Simulation summary

We ran DFT-r2SCAN on the (0001) surface of Ti3In2 (space group R-3m) (4.9 Å film) and found that its total magnetic moment per atom is 0.65 Bohr magnetons per atom.
We ran DFT-PBEsol on the (0 0 1) face of Np2Se5 (space group P42/nmc, tetragonal) (15.5 Å film) (remark: doubtful: the k-mesh, or the interpolation on it, may be too coarse) and found that its total magnetic moment per atom is 0.93 Bohr magnetons per atom.
When the (1 1 0) face of Gd2AgZn (space group P4/mmm, tetragonal) (10.1 Å film) is calculated with DFT-r2SCAN, the total magnetic moment per atom is 3.89 Bohr magnetons per atom.
When MnCuSn2S6 (space group Pm, monoclinic) is calculated with rMS-RPBEl, the total magnetic moment per atom is 0.44 Bohr magnetons per atom.